DFT results

HSE06+D3 predicts that ordered Al2Ge0.5Si0.5Te in I-42m has a net magnetic moment μ of 0.00 μ_B/atom.

r²SCAN gives a MnCoAs2(01-12) slab in P-3m1 a surface formation energy of 1.06 J/m2.

G0W0 from r2SCAN predicts that CsSi3BP4 in P2_1/m (against: Si) has a calculated QP gap at the G0W0 level of 2.51 eV.

r2SCAN+U predicts that PtTi5O12 in P-42_1m has a net magnetic moment μ of 0.00 μ_B/atom.